Formula & Space group & System & lab value & Method & Remark & Result \\
\hline
Ti$_5$W$_3$C$_4$ & R3m, rhombohedral & +0.5% biaxial strain in the (0001) plane & - & GGA-PBEsol & - & length of lattice vector a 3.029 Å; lattice constant c 57.29 Å; density ρ 9.181 g/cm³; mean NN distance 2.096 Å; shortest bond length from Ti to its first coordination sphere 2.071 Å; largest Ti–ligand distance in the first coordination shell 2.107 Å \\
NaNbO$_3$ & R3c, rhombohedral & +1.5% uniaxial strain along [0001] & - & GGA-PBE & - & mean lateral strain ε$_{lat}$ -0.330 % \\
Cs$_3$CoF$_6$ & Fm$\bar{3}$m, cubic & - & - & HSEsol & not the ground state & magnetic moment per atom 0.4 μB per atom \\
InCr$_3$O$_4$Cl$_4$ & - & 2D sheet, +1.5% biaxial strain in its plane & - & GGA-PBE & - & largest atomic spin magnetic moment 3.121 Bohr magnetons \\
K3MoI6 & Fm-3m & - & - & r²SCAN & - & CBM effective mass 0.59 m_0 \\
Ni$_5$Al$_3$ & Cmmm, orthorhombic & on the lattice of Ni5Ga3 & - & GGA-PBEsol & - & mean NN distance 2.440 Å; average distance from the Al site to its 12 nearest neighbors 2.547 Å \\
Na$_3$ScF$_6$ & Fm$\bar{3}$m, cubic & - & - & AM05 & doubtful & m$_h$* (harmonic average over directions) 3.579 m_0 \\
VSn$_3$S$_6$Se$_2$ & P2/m, monoclinic & +1.6% biaxial strain in the (001) plane & - & PBE+D3(BJ) & - & length of lattice vector a 6.496 Å; unit-cell parameter b 3.638 Å; lattice constant c 11.25 Å; density ρ 4.731 g/cm³; mean NN distance 2.534 Å; shortest bond length from V to its first coordination sphere 2.434 Å \\
hcp Os & - & - & bulk modulus 405.2 GPa (300 K) & r²SCAN & - & incompressibility 439 GPa \\
PdNiGe2 & Pmn21 & +1.2% uniaxial strain along [010] & - & GGA-PBEsol & - & average DOS within approximately ±0.2 eV of the Fermi level 0.310 states/eV per atom; uniaxial stress (+ tensile, − compressive) 1.260 GPa \\
Sr$_2$ZrTaO$_6$ & P4/mmm, tetragonal & on the lattice of Sr2ZrVO6 & - & GGA-PBEsol & - & mean NN distance 2.148 Å; average distance from the Ta site to its 6 nearest neighbors 1.984 Å \\
MoO$_3$ & - & 2D sheet, +1.5% biaxial strain in its plane & - & GGA-PBEsol & - & electron affinity 6.7 eV \\